Relaxed structures from a DFT study of these cases, among others:
- the reaction HfH* + F* + H2(g) → HfH2* + HF(g) at a top Hf atom (originally bonded to 6 F) on HfF4(-111)
- the reaction HfH2* + 2 F* → Hf vacancy + HfH2F2(g) at a top Hf atom (originally bonded to 6 F) on HfF4(-111)
- the reaction Hf* + 4 F* → Hf vacancy + HfF4(g) at a top Hf atom (originally bonded to 6 F) on HfF4(-111)
- the reaction Hf* + 4 F* + 2 H2(g) → Hf vacancy + HfH2F2(g) + 2 HF(g) at a top Hf atom (originally bonded to 6 F) on HfF4(-111)
- the etch reaction HfF4(s) + 2 H2(g) → HfH2F2(g) + 2 HF(g) of bulk HfF4 (C2/c)
- the reaction HfH* + F* + SiH4(g) → HfH2* + SiH3F(g) at a top Hf atom (originally bonded to 6 F) on HfF4(-111)
- the reaction Hf* + 4 F* + 2 SiH4(g) → Hf vacancy + HfH2F2(g) + 2 SiH3F(g) at a top Hf atom (originally bonded to 6 F) on HfF4(-111)
- a top Hf atom (originally bonded to 6 F) carrying 1 H (the surface has 1 F fewer) on HfF4(-111)

They can include metastable forms and reference structures, such as a clean host or a free molecule. Learned potentials proposed many of the starting structures, and made any amorphous part.

A slab (F154H2Hf39), relaxed in r2SCAN+rVV10 with the first 69 atoms held:
195
Lattice="12.5099 0 0 -5.5877 14.193 0 0 0 35" pbc="T T F"
F 2.806 2.562 6
F 9.289 7.303 6.003
F 3.25 12.025 6.001
F 7.399 2.317 6.46
F 1.357 7.042 6.458
F 7.832 11.774 6.458
F 9.179 4.508 6.99
F 3.135 9.234 7.002
F -2.896 13.965 7
Hf 2.873 1.562 7.592
Hf 9.352 6.297 7.591
Hf 3.318 11.026 7.593
F 4.962 1.694 7.654
F -1.068 6.424 7.657
F 5.406 11.157 7.656
F 10.967 2.08 7.878
F 4.935 6.812 7.878
F -1.099 11.543 7.879
F 0.926 1.595 8.066
F 7.404 6.326 8.066
F 1.37 11.058 8.068
Hf 6.797 2.468 8.224
Hf 0.766 7.2 8.225
Hf 7.242 11.93 8.226
F 5.95 4.295 8.403
F -0.084 9.026 8.404
F 6.392 13.757 8.407
F 2.838 3.26 8.813
F 9.318 7.992 8.816
F 3.283 12.723 8.813
F 7.476 0.687 8.967
F 1.449 5.42 8.967
F 7.925 10.15 8.967
F 8.323 3.148 9.326
F 2.291 7.88 9.329
F -3.742 12.61 9.329
F 3.163 0.768 9.55
Hf 11.789 1.54 9.489
F 9.638 5.498 9.549
Hf 5.758 6.271 9.489
Hf -0.275 11.001 9.49
F 3.607 10.232 9.551
F 9.937 0.584 9.859
F 3.909 5.311 9.859
F -2.126 10.045 9.86
F 5.786 2.323 10.029
F 0.604 3.093 10.028
F -0.245 7.053 10.029
F 7.082 7.824 10.027
F 6.231 11.78 10.029
F 1.05 12.554 10.03
F 10.603 3.17 10.136
F 4.571 7.9 10.135
F -1.461 12.632 10.136
F 0.861 0.434 10.394
F 7.336 5.162 10.395
F 1.303 9.893 10.395
Hf 2.266 4.192 10.596
Hf 8.743 8.924 10.597
Hf 2.71 13.655 10.597
F 3.833 2.986 11.087
Hf 9.09 4.203 11.057
F -2.197 7.72 11.088
Hf 3.058 8.934 11.057
F 4.281 12.452 11.087
Hf -2.975 13.665 11.057
F 6.87 0.623 11.476
F 0.838 5.354 11.476
F 7.316 10.086 11.477
F 11.546 1.487 11.616
F 5.51 6.217 11.617
F -0.526 10.937 11.624
F 4.4 0.5 11.699
F -1.63 5.229 11.691
F 4.841 9.963 11.697
F 7.498 3.022 11.784
F 1.459 7.761 11.788
F -4.569 12.489 11.785
Hf 5.531 2.192 12.039
Hf -0.5 6.922 12.041
Hf 5.976 11.653 12.042
F 9.229 0.401 12.237
F 3.197 5.131 12.24
F -2.842 9.86 12.25
F 1.705 3.042 12.294
F 8.182 7.764 12.281
F 2.147 12.503 12.296
F 9.873 3.01 12.582
F 3.839 7.741 12.586
F -2.193 12.468 12.582
F 2.08 0.612 12.654
F 8.554 5.335 12.655
F 2.52 10.069 12.659
F 5.465 4.085 12.854
F -0.583 8.809 12.89
F 5.907 13.548 12.858
Hf 10.635 1.264 13.447
F 3.925 2.245 13.424
F -2.105 6.952 13.414
F 4.362 11.708 13.418
Hf 4.603 5.992 13.454
Hf -1.438 10.725 13.465
F 0.117 1.548 13.846
F 6.299 1.581 13.816
F 0.275 6.315 13.817
F 6.595 6.286 13.839
F 6.734 11.032 13.807
F 0.557 10.991 13.859
Hf 2.057 2.11 14.177
Hf 8.537 6.848 14.163
Hf 2.499 11.566 14.177
F 8.716 1.53 14.312
F 2.688 6.27 14.317
F -3.333 11.015 14.341
F 1.415 4.044 14.508
F 7.926 8.779 14.492
F 1.835 13.493 14.516
F 10.745 2.781 14.932
F -1.309 12.254 14.936
F 2.687 0.231 15.002
F 9.174 4.978 15.007
F 4.714 7.499 14.951
F 3.155 9.697 15.008
F 10.743 0.124 15.171
F 4.721 4.843 15.173
F -1.374 9.6 15.223
Hf 7.212 1.141 15.637
Hf 1.187 5.879 15.641
Hf 7.649 10.601 15.65
F 3.47 2.505 15.738
F -2.569 7.273 15.709
F 3.917 11.975 15.726
F 5.323 0.185 15.782
F -0.695 4.901 15.767
F 5.802 9.604 15.76
F 1.036 2.102 16.01
F 7.517 6.829 15.997
F 1.494 11.53 16.016
F 6.027 2.737 16.101
F -0.022 7.459 16.104
F 6.47 12.21 16.07
F 8.683 0.002 16.444
F 2.664 4.741 16.447
F 8.624 2.575 16.536
Hf 10.115 3.954 16.513
F 2.586 7.316 16.547
Hf 4.092 8.686 16.531
Hf -1.958 13.411 16.524
F -3.481 9.429 16.561
F -3.436 12.02 16.586
Hf 4.383 3.821 17.118
Hf -1.665 8.55 17.134
Hf 4.833 13.299 17.092
F 12.151 0.221 17.322
F 11.394 2.609 17.439
F 6.116 4.939 17.354
F 0.08 9.662 17.368
F -0.65 12.067 17.433
F 2.104 0.237 17.468
F 8.568 4.931 17.482
F 5.374 7.337 17.466
F 2.569 9.681 17.5
H 7.232 10.446 17.48
F 6.878 0.897 17.636
F 0.851 5.621 17.637
Hf 7.296 6.528 18.039
F 4.373 0.169 18.147
Hf 0.79 1.809 18.062
F 2.614 2.709 18.085
F -1.653 4.934 18.118
F 9.175 7.351 18.075
F 4.887 9.699 18.087
Hf 1.25 11.26 18.07
F 3.079 12.161 18.08
F 9.983 0.251 18.542
F 5.186 2.58 18.623
F 3.942 4.974 18.56
F -0.805 7.338 18.637
F -2.102 9.707 18.575
F 5.72 12.096 18.581
F 7.069 8.422 19.027
F 0.416 3.589 19.209
F 0.884 13.051 19.209
Hf 6.512 10.362 19.32
Hf 5.901 0.826 19.475
Hf -0.131 5.567 19.473
F 0.733 0.93 19.715
F 7.184 5.763 19.745
F 1.193 10.405 19.736
F 7.98 11.093 20.216
F 7.387 1.554 20.36
F 1.358 6.252 20.387
H 5.289 10.086 20.661
F 4.667 0.615 20.878
F -1.392 5.363 20.853

A slab (F154H2Hf39), relaxed in r2SCAN+rVV10 with the first 69 atoms held:
195
Lattice="12.5099 0 0 -5.5877 14.193 0 0 0 35" pbc="T T F"
F 2.806 2.562 6
F 9.289 7.303 6.003
F 3.25 12.025 6.001
F 7.399 2.317 6.46
F 1.357 7.042 6.458
F 7.832 11.774 6.458
F 9.179 4.508 6.99
F 3.135 9.234 7.002
F -2.896 13.965 7
Hf 2.873 1.562 7.592
Hf 9.352 6.297 7.591
Hf 3.318 11.026 7.593
F 4.962 1.694 7.654
F -1.068 6.424 7.657
F 5.406 11.157 7.656
F 10.967 2.08 7.878
F 4.935 6.812 7.878
F -1.099 11.543 7.879
F 0.926 1.595 8.066
F 7.404 6.326 8.066
F 1.37 11.058 8.068
Hf 6.797 2.468 8.224
Hf 0.766 7.2 8.225
Hf 7.242 11.93 8.226
F 5.95 4.295 8.403
F -0.084 9.026 8.404
F 6.392 13.757 8.407
F 2.838 3.26 8.813
F 9.318 7.992 8.816
F 3.283 12.723 8.813
F 7.476 0.687 8.967
F 1.449 5.42 8.967
F 7.925 10.15 8.967
F 8.323 3.148 9.326
F 2.291 7.88 9.329
F -3.742 12.61 9.329
F 3.163 0.768 9.55
Hf 11.789 1.54 9.489
F 9.638 5.498 9.549
Hf 5.758 6.271 9.489
Hf -0.275 11.001 9.49
F 3.607 10.232 9.551
F 9.937 0.584 9.859
F 3.909 5.311 9.859
F -2.126 10.045 9.86
F 5.786 2.323 10.029
F 0.604 3.093 10.028
F -0.245 7.053 10.029
F 7.082 7.824 10.027
F 6.231 11.78 10.029
F 1.05 12.554 10.03
F 10.603 3.17 10.136
F 4.571 7.9 10.135
F -1.461 12.632 10.136
F 0.861 0.434 10.394
F 7.336 5.162 10.395
F 1.303 9.893 10.395
Hf 2.266 4.192 10.596
Hf 8.743 8.924 10.597
Hf 2.71 13.655 10.597
F 3.833 2.986 11.087
Hf 9.09 4.203 11.057
F -2.197 7.72 11.088
Hf 3.058 8.934 11.057
F 4.281 12.452 11.087
Hf -2.975 13.665 11.057
F 6.87 0.623 11.476
F 0.838 5.354 11.476
F 7.316 10.086 11.477
F 11.545 1.487 11.615
F 5.51 6.218 11.615
F -0.525 10.94 11.623
F 4.399 0.501 11.7
F -1.631 5.23 11.692
F 4.842 9.963 11.698
F 7.499 3.021 11.783
F 1.46 7.76 11.787
F -4.568 12.49 11.784
Hf 5.531 2.192 12.038
Hf -0.5 6.922 12.041
Hf 5.978 11.653 12.043
F 9.229 0.401 12.237
F 3.197 5.131 12.239
F -2.839 9.862 12.244
F 1.705 3.045 12.296
F 8.182 7.773 12.29
F 2.148 12.504 12.297
F 9.873 3.011 12.583
F 3.84 7.742 12.586
F -2.194 12.469 12.584
F 2.08 0.614 12.654
F 8.554 5.34 12.653
F 2.521 10.071 12.656
F 5.467 4.085 12.849
F -0.579 8.81 12.883
F 5.906 13.549 12.857
Hf 10.635 1.263 13.447
F 3.925 2.247 13.424
F -2.105 6.956 13.416
F 4.364 11.707 13.421
Hf 4.603 5.992 13.452
Hf -1.437 10.724 13.463
F 0.117 1.551 13.843
F 6.298 1.583 13.816
F 0.274 6.313 13.816
F 6.594 6.291 13.837
F 6.741 11.045 13.813
F 0.559 10.996 13.857
Hf 2.058 2.109 14.177
Hf 8.536 6.848 14.166
Hf 2.498 11.567 14.176
F 8.716 1.527 14.312
F 2.688 6.27 14.316
F -3.327 10.995 14.339
F 1.414 4.043 14.516
F 7.914 8.776 14.514
F 1.828 13.493 14.514
F 10.742 2.779 14.932
F -1.312 12.252 14.938
F 2.689 0.234 15.001
F 9.172 4.977 15.004
F 4.711 7.499 14.951
F 3.14 9.694 15.006
F 10.75 0.122 15.172
F 4.726 4.842 15.166
F -1.35 9.594 15.215
Hf 7.209 1.14 15.636
Hf 1.187 5.876 15.64
F 3.468 2.511 15.738
F -2.573 7.273 15.714
F 5.776 9.621 15.748
Hf 7.651 10.602 15.659
F 3.913 11.972 15.731
F 5.318 0.185 15.782
F -0.702 4.903 15.765
F 1.035 2.095 16.008
F 7.512 6.821 15.998
F 1.491 11.534 16.017
F 6.025 2.735 16.104
F -0.02 7.455 16.102
F 6.46 12.198 16.099
F 8.683 0.001 16.433
F 2.676 4.755 16.446
F 8.62 2.574 16.535
Hf 10.112 3.952 16.511
F 2.581 7.326 16.545
Hf 4.092 8.69 16.523
Hf -1.963 13.41 16.524
F -3.44 9.457 16.557
F -3.454 12.036 16.561
Hf 4.384 3.823 17.118
Hf -1.652 8.552 17.128
Hf 4.827 13.303 17.096
F 12.152 0.211 17.338
F 6.113 4.943 17.35
F 11.397 2.606 17.433
F 0.104 9.654 17.356
F -0.662 12.057 17.435
F 2.106 0.242 17.469
F 8.568 4.934 17.48
F 5.37 7.343 17.463
F 2.591 9.697 17.505
H 7.235 10.373 17.463
F 6.878 0.886 17.635
F 0.849 5.606 17.634
Hf 7.295 6.531 18.041
F 4.374 0.164 18.15
Hf 0.791 1.807 18.062
F 2.611 2.716 18.08
F -1.657 4.925 18.121
F 9.163 7.363 18.076
F 4.898 9.696 18.11
Hf 1.24 11.265 18.067
F 3.059 12.179 18.083
F 9.971 0.278 18.527
F 5.185 2.578 18.621
F 3.945 4.97 18.566
F -0.807 7.322 18.629
F -2.051 9.687 18.593
F 5.649 12.079 18.599
F 7.046 8.407 19.051
F 0.415 3.585 19.212
F 0.869 13.046 19.217
Hf 6.521 10.366 19.302
H -4.373 11.189 19.413
Hf 5.901 0.828 19.475
Hf -0.136 5.558 19.473
F 0.747 0.945 19.725
F 7.18 5.751 19.74
F 1.216 10.402 19.732
F 7.391 1.561 20.351
F 1.348 6.262 20.383
F 4.673 0.624 20.884
F -1.396 5.335 20.852
F 6.018 10.317 21.114

A slab (F154H2Hf39), relaxed in r2SCAN+rVV10 with the first 69 atoms held:
195
Lattice="12.5099 0 0 -5.5877 14.193 0 0 0 35" pbc="T T F"
F 2.806 2.562 6
F 9.289 7.303 6.003
F 3.25 12.025 6.001
F 7.399 2.317 6.46
F 1.357 7.042 6.458
F 7.832 11.774 6.458
F 9.179 4.508 6.99
F 3.135 9.234 7.002
F -2.896 13.965 7
Hf 2.873 1.562 7.592
Hf 9.352 6.297 7.591
Hf 3.318 11.026 7.593
F 4.962 1.694 7.654
F -1.068 6.424 7.657
F 5.406 11.157 7.656
F 10.967 2.08 7.878
F 4.935 6.812 7.878
F -1.099 11.543 7.879
F 0.926 1.595 8.066
F 7.404 6.326 8.066
F 1.37 11.058 8.068
Hf 6.797 2.468 8.224
Hf 0.766 7.2 8.225
Hf 7.242 11.93 8.226
F 5.95 4.295 8.403
F -0.084 9.026 8.404
F 6.392 13.757 8.407
F 2.838 3.26 8.813
F 9.318 7.992 8.816
F 3.283 12.723 8.813
F 7.476 0.687 8.967
F 1.449 5.42 8.967
F 7.925 10.15 8.967
F 8.323 3.148 9.326
F 2.291 7.88 9.329
F -3.742 12.61 9.329
F 3.163 0.768 9.55
Hf 11.789 1.54 9.489
F 9.638 5.498 9.549
Hf 5.758 6.271 9.489
Hf -0.275 11.001 9.49
F 3.607 10.232 9.551
F 9.937 0.584 9.859
F 3.909 5.311 9.859
F -2.126 10.045 9.86
F 5.786 2.323 10.029
F 0.604 3.093 10.028
F -0.245 7.053 10.029
F 7.082 7.824 10.027
F 6.231 11.78 10.029
F 1.05 12.554 10.03
F 10.603 3.17 10.136
F 4.571 7.9 10.135
F -1.461 12.632 10.136
F 0.861 0.434 10.394
F 7.336 5.162 10.395
F 1.303 9.893 10.395
Hf 2.266 4.192 10.596
Hf 8.743 8.924 10.597
Hf 2.71 13.655 10.597
F 3.833 2.986 11.087
Hf 9.09 4.203 11.057
F -2.197 7.72 11.088
Hf 3.058 8.934 11.057
F 4.281 12.452 11.087
Hf -2.975 13.665 11.057
F 6.87 0.623 11.476
F 0.838 5.354 11.476
F 7.316 10.086 11.477
F 11.543 1.488 11.617
F 5.507 6.215 11.614
F -0.525 10.94 11.621
F 4.4 0.501 11.7
F -1.631 5.231 11.692
F 4.841 9.964 11.699
F 7.498 3.022 11.784
F 1.461 7.759 11.787
F -4.567 12.487 11.784
Hf 5.532 2.191 12.04
Hf -0.499 6.922 12.04
Hf 5.977 11.654 12.042
F 9.228 0.403 12.239
F 3.197 5.13 12.239
F -2.84 9.86 12.247
F 1.705 3.045 12.297
F 8.183 7.767 12.283
F 2.147 12.508 12.3
F 9.872 3.012 12.585
F 3.84 7.741 12.585
F -2.192 12.47 12.583
F 2.079 0.613 12.654
F 8.556 5.337 12.654
F 2.52 10.073 12.655
F 5.465 4.084 12.855
F -0.577 8.811 12.879
F 5.909 13.549 12.852
F 3.924 2.245 13.425
F -2.103 6.957 13.417
F 4.364 11.711 13.421
Hf 10.633 1.265 13.451
Hf 4.603 5.991 13.454
Hf -1.437 10.725 13.461
F 0.115 1.554 13.845
F 6.299 1.581 13.819
F 0.274 6.312 13.814
F 6.594 6.293 13.829
F 6.735 11.033 13.809
F 0.557 11.001 13.854
Hf 2.057 2.109 14.179
Hf 8.537 6.847 14.161
Hf 2.499 11.567 14.177
F 8.714 1.533 14.318
F 2.689 6.265 14.315
F -3.335 11.011 14.334
F 1.408 4.042 14.516
F 7.92 8.781 14.495
F 1.842 13.496 14.527
F 10.737 2.779 14.941
F 4.71 7.501 14.948
F -1.315 12.251 14.938
F 2.686 0.232 15.001
F 9.163 4.977 15.009
F 3.146 9.696 15.002
F 10.746 0.113 15.162
F 4.736 4.85 15.176
F -1.357 9.592 15.206
Hf 7.211 1.141 15.643
Hf 1.185 5.874 15.638
Hf 7.652 10.595 15.645
F 3.469 2.512 15.738
F -2.576 7.266 15.716
F 3.912 11.973 15.733
F 5.317 0.184 15.784
F -0.708 4.907 15.768
F 5.785 9.614 15.761
F 1.033 2.097 16.011
F 7.504 6.838 15.982
F 1.489 11.534 16.014
F 6.027 2.735 16.109
F -0.023 7.454 16.1
F 6.47 12.194 16.084
F 2.678 4.754 16.442
F 8.7 0.021 16.453
F 8.613 2.586 16.546
Hf 10.107 3.96 16.521
F 2.574 7.322 16.541
Hf 4.084 8.685 16.525
F -3.443 9.453 16.539
Hf -1.966 13.409 16.523
F -3.452 12.025 16.577
Hf 4.385 3.825 17.124
Hf -1.655 8.55 17.127
Hf 4.834 13.29 17.098
F 12.146 0.216 17.319
F 0.095 9.655 17.35
F 11.389 2.606 17.441
F 6.115 4.94 17.383
F -0.661 12.06 17.43
F 2.098 0.237 17.466
F 8.575 4.958 17.492
F 5.351 7.326 17.46
F 2.575 9.692 17.493
H 7.249 10.366 17.467
F 6.871 0.878 17.639
F 0.849 5.6 17.629
Hf 7.284 6.57 18.025
Hf 0.784 1.808 18.062
F 2.605 2.709 18.083
F -1.652 4.921 18.137
F 9.16 7.388 18.081
F 4.876 9.659 18.12
Hf 1.238 11.26 18.067
F 3.061 12.167 18.081
F 4.363 0.16 18.151
F 9.995 0.219 18.57
F 5.181 2.57 18.623
F 3.93 4.958 18.575
F -0.804 7.325 18.626
F -2.065 9.703 18.576
F 5.692 12.04 18.565
H 7.078 8.456 18.81
F 0.415 3.583 19.22
F 0.863 13.038 19.218
Hf 6.539 10.301 19.278
Hf 5.887 0.816 19.477
Hf -0.119 5.565 19.475
F 0.723 0.922 19.712
F 1.202 10.394 19.728
F 7.154 5.931 19.78
F 8.136 11.056 19.903
F 7.383 1.528 20.359
F 1.387 6.258 20.352
F 5.615 9.754 20.827
F 4.655 0.619 20.884
F -1.353 5.392 20.883

A slab (F154H2Hf39), relaxed in r2SCAN+rVV10 with the first 69 atoms held:
195
Lattice="12.5099 0 0 -5.5877 14.193 0 0 0 35" pbc="T T F"
F 2.806 2.562 6
F 9.289 7.303 6.003
F 3.25 12.025 6.001
F 7.399 2.317 6.46
F 1.357 7.042 6.458
F 7.832 11.774 6.458
F 9.179 4.508 6.99
F 3.135 9.234 7.002
F -2.896 13.965 7
Hf 2.873 1.562 7.592
Hf 9.352 6.297 7.591
Hf 3.318 11.026 7.593
F 4.962 1.694 7.654
F -1.068 6.424 7.657
F 5.406 11.157 7.656
F 10.967 2.08 7.878
F 4.935 6.812 7.878
F -1.099 11.543 7.879
F 0.926 1.595 8.066
F 7.404 6.326 8.066
F 1.37 11.058 8.068
Hf 6.797 2.468 8.224
Hf 0.766 7.2 8.225
Hf 7.242 11.93 8.226
F 5.95 4.295 8.403
F -0.084 9.026 8.404
F 6.392 13.757 8.407
F 2.838 3.26 8.813
F 9.318 7.992 8.816
F 3.283 12.723 8.813
F 7.476 0.687 8.967
F 1.449 5.42 8.967
F 7.925 10.15 8.967
F 8.323 3.148 9.326
F 2.291 7.88 9.329
F -3.742 12.61 9.329
F 3.163 0.768 9.55
Hf 11.789 1.54 9.489
F 9.638 5.498 9.549
Hf 5.758 6.271 9.489
Hf -0.275 11.001 9.49
F 3.607 10.232 9.551
F 9.937 0.584 9.859
F 3.909 5.311 9.859
F -2.126 10.045 9.86
F 5.786 2.323 10.029
F 0.604 3.093 10.028
F -0.245 7.053 10.029
F 7.082 7.824 10.027
F 6.231 11.78 10.029
F 1.05 12.554 10.03
F 10.603 3.17 10.136
F 4.571 7.9 10.135
F -1.461 12.632 10.136
F 0.861 0.434 10.394
F 7.336 5.162 10.395
F 1.303 9.893 10.395
Hf 2.266 4.192 10.596
Hf 8.743 8.924 10.597
Hf 2.71 13.655 10.597
F 3.833 2.986 11.087
Hf 9.09 4.203 11.057
F -2.197 7.72 11.088
Hf 3.058 8.934 11.057
F 4.281 12.452 11.087
Hf -2.975 13.665 11.057
F 6.87 0.623 11.476
F 0.838 5.354 11.476
F 7.316 10.086 11.477
F 11.544 1.488 11.617
F 5.507 6.214 11.615
F -0.525 10.939 11.622
F 4.399 0.501 11.699
F -1.631 5.23 11.693
F 4.841 9.964 11.699
F 7.497 3.023 11.785
F 1.461 7.759 11.787
F -4.567 12.487 11.784
Hf 5.531 2.191 12.04
Hf -0.499 6.922 12.04
Hf 5.977 11.654 12.042
F 9.228 0.402 12.239
F 3.197 5.13 12.24
F -2.84 9.86 12.248
F 1.705 3.043 12.296
F 8.182 7.767 12.282
F 2.147 12.507 12.3
F 9.872 3.012 12.584
F 3.84 7.741 12.585
F -2.192 12.47 12.583
F 2.079 0.612 12.655
F 8.555 5.338 12.654
F 2.52 10.072 12.656
F 5.464 4.083 12.858
F -0.577 8.811 12.88
F 5.909 13.549 12.853
Hf 10.633 1.264 13.45
F 3.924 2.243 13.425
F -2.103 6.958 13.416
F 4.363 11.711 13.422
Hf 4.602 5.992 13.455
Hf -1.437 10.725 13.462
F 0.115 1.552 13.845
F 6.299 1.58 13.818
F 0.275 6.314 13.815
F 6.594 6.291 13.829
F 6.734 11.032 13.809
F 0.557 11 13.854
Hf 2.057 2.11 14.178
Hf 8.537 6.848 14.16
Hf 2.499 11.567 14.177
F 8.714 1.533 14.317
F 2.688 6.266 14.318
F -3.335 11.014 14.334
F 1.41 4.042 14.513
F 7.919 8.782 14.492
F 1.843 13.496 14.525
F 10.738 2.779 14.939
F 4.711 7.503 14.948
F -1.314 12.251 14.939
F 2.687 0.233 15.002
F 9.164 4.977 15.007
F 3.146 9.696 15.004
F 10.745 0.114 15.163
F 4.732 4.852 15.18
F -1.36 9.592 15.207
Hf 7.211 1.142 15.642
Hf 1.184 5.875 15.64
Hf 7.652 10.596 15.645
F 3.469 2.513 15.738
F -2.575 7.267 15.715
F 3.913 11.972 15.733
F 5.32 0.183 15.783
F -0.703 4.903 15.766
F 5.787 9.614 15.763
F 1.034 2.098 16.01
F 7.504 6.84 15.981
F 1.489 11.533 16.014
F 6.027 2.736 16.107
F -0.025 7.454 16.101
F 6.472 12.197 16.082
F 2.67 4.748 16.445
F 8.697 0.018 16.453
F 8.614 2.585 16.545
Hf 10.107 3.959 16.517
F 2.576 7.322 16.543
Hf 4.084 8.685 16.527
F -3.448 9.448 16.537
Hf -1.964 13.41 16.524
F -3.447 12.023 16.578
Hf 4.383 3.826 17.124
Hf -1.657 8.55 17.129
Hf 4.834 13.29 17.097
F 12.146 0.217 17.318
F 0.094 9.656 17.35
F 11.388 2.607 17.44
F 6.114 4.94 17.385
F -0.659 12.062 17.433
F 2.099 0.235 17.468
F 8.572 4.957 17.49
F 5.352 7.327 17.46
F 2.574 9.692 17.494
H 7.254 10.374 17.468
F 6.874 0.885 17.639
F 0.848 5.612 17.636
Hf 7.284 6.57 18.024
F 4.368 0.167 18.147
Hf 0.785 1.808 18.061
F 2.607 2.707 18.084
F -1.653 4.93 18.122
F 9.163 7.386 18.081
F 4.875 9.662 18.121
Hf 1.238 11.26 18.067
F 3.062 12.165 18.082
F 9.994 0.219 18.568
F 5.181 2.575 18.624
F 3.927 4.966 18.57
F -0.808 7.331 18.634
F -2.072 9.713 18.568
F 5.691 12.042 18.563
H 7.084 8.461 18.8
F 0.415 3.585 19.213
F 0.87 13.043 19.218
Hf 6.541 10.303 19.278
Hf 5.893 0.821 19.478
Hf -0.132 5.563 19.475
F 0.72 0.92 19.71
F 1.193 10.393 19.728
F 7.147 5.941 19.781
F 8.125 11.073 19.921
F 7.376 1.562 20.36
F 1.351 6.262 20.387
F 5.616 9.741 20.821
F 4.657 0.611 20.879
F -1.394 5.342 20.852
